Relaxed structures from a DFT study of a free-standing (001) film of 4 cation layers cut from tetragonal (P42/nmc) Hf0.5Zr0.5O2; indexed on a 3.6 × 3.6 × 5.2 Å cell, Hf and Zr in alternate planes, with 2 × (O replaced by 2 F) on each face per 26 Å² cell

They can include metastable forms, forms that only their symmetry keeps from distorting, and reference structures, such as a clean host or a free molecule. Many lattices were held, and may come from another functional. Learned potentials proposed many of the starting structures, and made any amorphous part.

A film (8 F, 4 Hf, 12 O and 4 Zr atoms), relaxed in r2SCAN+rVV10:
28
Lattice="5.0628 0 0 0 5.0632 0 0 0 24.2" pbc="T T F"
F 1.498 3.504 6.978
F 4.046 4.083 6.979
F 1.079 1.092 7.336
F 3.632 1.457 7.341
Hf 0.022 2.691 8.172
Zr 2.548 4.914 8.18
O 3.343 3.243 9.212
O 0.803 4.323 9.236
O 3.26 0.671 9.894
O 0.717 1.826 9.873
Hf 5.059 0.14 10.901
Zr 2.524 2.411 10.885
O 1.227 3.718 11.927
O 3.776 3.891 11.931
O 1.227 1.186 12.274
O 3.776 1.36 12.269
Hf 5.059 2.671 13.299
Zr 2.524 4.943 13.315
O 3.26 3.202 14.306
O 0.717 4.358 14.327
O 3.343 0.711 14.988
O 0.803 1.792 14.964
Hf 0.022 0.16 16.028
Zr 2.549 2.382 16.02
F 1.079 3.623 16.864
F 3.632 3.989 16.859
F 1.499 0.973 17.222
F 4.047 1.553 17.22
